First-principles data

Q: What does HSE06 + spin-orbit coupling give for electrons in In2(C2O4)(SeO3)2·4H2O in P-1 (remark: The electrons are so heavy that they may hop rather than move in bands, which the calculation assumes)?
A: The Seebeck coefficient at 600 K (doping 1e+18 per cm³) is -736 μV/K, the Seebeck coefficient at 600 K (doping 1e+19 per cm³) is -537 μV/K, the Seebeck coefficient at 600 K (doping 1e+20 per cm³) is -338 μV/K and the Seebeck coefficient at 600 K (doping 1e+21 per cm³) is -133 μV/K.

Q: What does HSE06 + spin-orbit coupling give for electrons in cristobalite-like GeSe2 in I-42d?
A: The Seebeck coefficient at 600 K (doping 1e+18 per cm³) is -590 μV/K, the Seebeck coefficient at 600 K (doping 1e+19 per cm³) is -393 μV/K, the Seebeck coefficient at 600 K (doping 1e+20 per cm³) is -205 μV/K and the Seebeck coefficient at 600 K (doping 1e+21 per cm³) is -86 μV/K.

Task: estimate the r2SCAN+rVV10 result for La₂TeS₂ in P3̄m1.
Answer: volume 30.1 Å³/atom

Task: estimate the r2SCAN+U result for MnSe₂O₆ in P2₁/c.
Answer: rms displacement along one axis at 298 K (Mn) 0.074 Å, rms displacement along one axis at 298 K (Se) 0.085 Å and rms displacement along one axis at 298 K (O) 0.099 Å

Q: What does HSE06 + spin-orbit coupling give for CdSbP in C2?
A: The undoped conductivity over relaxation time (600 K) is 0.0081 ×10¹⁸ per Ω m s and the undoped conductivity over relaxation time (900 K) is 0.14 ×10¹⁸ per Ω m s.

Q: What does r2SCAN + spin-orbit coupling give for electrons in Ca3Ga4O9 in Cmm2?
A: The highest power factor over relaxation time (300 K) is 2.5 ×10¹⁰ W/(m K² s), the highest power factor over relaxation time (600 K) is 7.0 ×10¹⁰ W/(m K² s) and the highest power factor over relaxation time (900 K) is 12 ×10¹⁰ W/(m K² s).

Q: What does HSE give for CdMoO₆P in P2₁/c?
A: The electronic permittivity is 3.50, the refractive index is 1.87, the birefringence is 0.050, the reflectance below the gap is 0.092 and the electronic polarisability is 12.6 Å³ per formula unit.

Task: estimate the r2SCAN+U result for Ba2MnZrO6 in Fm-3m (at 600 K).
Answer: frequency below which heat is carried in 100 nm grains (50%) 95 cm-1 and frequency below which heat is carried in 100 nm grains (90%) 343 cm-1

Task: estimate the r2SCAN+U result for MnSO₄F in C2/c (remark: has imaginary modes; without LO-TO splitting).
Answer: highest zone-center phonon frequency 1173 cm-1

Q: What does r2SCAN+rVV10 and r2SCAN give for BiHSe₂O₆ in Cc?
A: The electron Frohlich coupling is 3.51, the electron polaron binding is 158 meV, the electron polaron mass is 2.1 m_e and the mean longitudinal polar phonon is 43 meV.

Q: What does HSE give for the yttrium scandium oxide YScO₃ in R3̄?
A: The electronic permittivity is 3.86, the refractive index is 1.96, the birefringence is 0.054, the reflectance below the gap is 0.106 and the electronic polarisability is 7.59 Å³ per formula unit.

Task: estimate the r²SCAN result for Sr2CaWO6 in P21/c (at 300 K).
Answer: lattice thermal conductivity 2.7 W/(m K), isotopically pure lattice thermal conductivity 2.7 W/(m K), lattice thermal conductivity in 100 nm grains 2.1 W/(m K), lattice thermal diffusivity 1.1 mm²/s, isochoric heat capacity 2.40 MJ/(m³ K) and heat capacity weighted anharmonic linewidth percent of frequency 3.4

Q: What does r²SCAN give for the magnesium zinc oxide Mg₂ZnO₃ in Cc (remark: signs depend on the cell's orientation)?
A: The electrons' part of the Pockels coefficient (r33) is -0.94 pm/V, the electrons' part of the Pockels coefficient (r11) is 0.61 pm/V, the electrons' part of the Pockels coefficient (r62) is -0.63 pm/V, the electrons' part of the Pockels coefficient (r21) is -0.63 pm/V, the electrons' part of the Pockels coefficient (r13) is 0.45 pm/V and the electrons' part of the Pockels coefficient (r51) is 0.45 pm/V.

Task: estimate the r2SCAN and r2SCAN+rVV10 result for Rb2S2 in Immm.
Answer: electronic permittivity 2.78, ionic permittivity 1.84, refractive index 1.67, birefringence 0.103, reflectance below the gap 0.063 and electronic polarisability 12.9 Å³ per formula unit

Q: What does r2SCAN+rVV10 give for Rb6OTe2 in P-3m1?
A: The vibrational free energy (50 K) is 15 meV/atom, the vibrational free energy (100 K) is 5 meV/atom, the vibrational free energy (200 K) is -30 meV/atom, the vibrational free energy (298 K) is -76 meV/atom, the vibrational free energy (600 K) is -263 meV/atom and the vibrational free energy (1000 K) is -571 meV/atom.

Task: estimate the GGA-PBEsol result for the chromium arsenide CrAs in P6₃/mmc.
Answer: plasma energy (carriers by spin, each) 1.8 eV, states at Fermi level (carriers by spin, each) 0.19 per eV per atom, electron phonon coupling lambda (carriers by spin, each) 0.29 and transport electron phonon coupling (carriers by spin, each) 0.35

Task: estimate the r2SCAN + spin-orbit coupling result for CB electrons in cesium gold sulfide CsAu₃S₂ in P3̄m1.
Answer: highest power factor over relaxation time (300 K) 17 ×10¹⁰ W/(m K² s), highest power factor over relaxation time (600 K) 50 ×10¹⁰ W/(m K² s) and highest power factor over relaxation time (900 K) 78 ×10¹⁰ W/(m K² s)

Task: estimate the r2SCAN+rVV10 result for the Ba-Bi compound Ba₃Bi₂ in P3̄m1.
Answer: rms displacement along one axis at 0 K (Ba) 0.046 Å and rms displacement along one axis at 0 K (Bi) 0.039 Å

Task: estimate the r²SCAN result for Ag2MgGeS4 in I-4 (remark: signs depend on the cell's orientation).
Answer: ions' part of the Pockels coefficient (r41) -1.26 pm/V, ions' part of the Pockels coefficient (r63) -1.21 pm/V, ions' part of the Pockels coefficient (r51) 0.06 pm/V and ions' part of the Pockels coefficient (r13) -0.07 pm/V

Task: estimate the r2SCAN+rVV10 result for the gallium sulfide Ga₂S₃ in Cm (at 300 K).
Answer: lattice thermal conductivity 8.7 W/(m K), isotopically pure lattice thermal conductivity 8.8 W/(m K), lattice thermal conductivity in 100 nm grains 5.1 W/(m K), lattice thermal diffusivity 5.6 mm²/s, isochoric heat capacity 1.56 MJ/(m³ K) and heat capacity weighted anharmonic linewidth percent of frequency 0.88

Task: estimate the r²SCAN result for the lanthanum germanide LaGe₅ in Immm.
Answer: plasma energy 6.2 eV, root mean square Fermi speed 0.85 ×10⁶ m/s, coupling weighted logarithmic mean phonon energy 9.7 meV, coupling weighted root mean square phonon energy 12 meV, lambda times mean square phonon energy 170 meV² and phonon energy below which half of lambda lies 9.7 meV

Q: What does HSE give for EuBO3 in P-1?
A: The electronic permittivity is 3.44, the refractive index is 1.85, the birefringence is 0.131, the reflectance below the gap is 0.090 and the electronic polarisability is 6.34 Å³ per formula unit.

Task: estimate the r2SCAN + spin-orbit coupling result for p-type conduction in beta-GaO₂H.
Answer: Seebeck coefficient at 600 K (doping 1e+18 per cm³) 815 μV/K, Seebeck coefficient at 600 K (doping 1e+19 per cm³) 617 μV/K, Seebeck coefficient at 600 K (doping 1e+20 per cm³) 419 μV/K and Seebeck coefficient at 600 K (doping 1e+21 per cm³) 227 μV/K

Q: What does r²SCAN give for Ga₄As₃P in P4̄3m?
A: The strongest infrared line is 342 cm-1, the strongest infrared line's intensity is 896 km/mol, the total infrared intensity is 1809 km/mol and the highest polar longitudinal frequency is 355 cm-1.

Experiment gives Cu2SiS3 (Cc) a thermal conductivity of 1.2 W/(m K) (low-temperature allotrope, polycrystal, 298 K).
Q: What does r²SCAN give for monoclinic Cu₂SiS₃ in Cc (at 300 K)?
A: The lattice thermal conductivity is 4.6 W/(m K), the isotopically pure lattice thermal conductivity is 4.6 W/(m K), the lattice thermal conductivity in 100 nm grains is 2.0 W/(m K), the lattice thermal diffusivity is 2.2 mm²/s, the isochoric heat capacity is 2.07 MJ/(m³ K) and the heat capacity weighted anharmonic linewidth percent of frequency is 3.8.

Q: What does r2SCAN+rVV10 give for MoTeS in R3m (at 300 K)?
A: The lattice thermal conductivity (a) is 42 W/(m K), the lattice thermal conductivity (b) is 42 W/(m K) and the lattice thermal conductivity (c) is 3.0 W/(m K).

Q: What does r2SCAN + spin-orbit coupling give for chalcostibite CuSbS₂ in Pnma (remark: The undoped crystal's own electrons and holes change the coefficient by 10 μV/K or more up to 10¹⁹ per cm³ at 900 K, and the second set's often at heavier doping and lower temperature too. Those values, of which some even have their sign reversed, hang on the gap, and on giving electrons and holes the same relaxation time. r2SCAN usually makes a gap too narrow. HSE06 gives these bands a gap of 1.60 eV)?
A: The undoped Seebeck coefficient (a, 600 K) is -558 μV/K, the undoped Seebeck coefficient (a, 900 K) is -396 μV/K, the undoped Seebeck coefficient (b, 600 K) is -600 μV/K, the undoped Seebeck coefficient (b, 900 K) is -379 μV/K, the undoped Seebeck coefficient (c, 600 K) is -337 μV/K and the undoped Seebeck coefficient (c, 900 K) is -178 μV/K.

Task: estimate the r2SCAN+U and HSE06 result for Cr₃Ti₄P₆O₂₄ in P1̄.
Answer: electronic permittivity 3.21, ionic permittivity 5.44, refractive index 1.79, birefringence 0.050, reflectance below the gap 0.081 and electronic polarisability 43.5 Å³ per formula unit

Task: estimate the r²SCAN result for Pt3Sb in I4/mmm (remark: has imaginary modes).
Answer: most imaginary phonon frequency -50 cm-1 and highest phonon frequency 190 cm-1

Task: estimate the r2SCAN + spin-orbit coupling result for CB electrons in copper magnesium indium sulfide CuMg₂InS₄ in I4̄2m.
Answer: Seebeck coefficient at 300 K (doping 1e+18 per cm³) -308 μV/K, Seebeck coefficient at 300 K (doping 1e+19 per cm³) -133 μV/K and Seebeck coefficient at 300 K (doping 1e+20 per cm³) -37 μV/K

Task: estimate the r2SCAN+rVV10 result for the magnesium zinc telluride MgZnTe₂ in P3m1.
Answer: highest phonon frequency 295 cm-1, highest longitudinal phonon frequency at gamma 295 cm-1, mean phonon frequency 144 cm-1, Debye temperature of the mean phonon frequency 276 K, widest phonon gap 61 cm-1 and zero point energy 26.7 meV/atom

Q: What does r2SCAN+U give for the lithium yttrium molybdenum oxide LiYMo₃O₈ in P3m1?
A: The mean on site force constant (Li) is 120 N/m, the mean on site force constant (Y) is 161 N/m, the mean on site force constant (Mo) is 407 N/m and the mean on site force constant (O) is 204 N/m.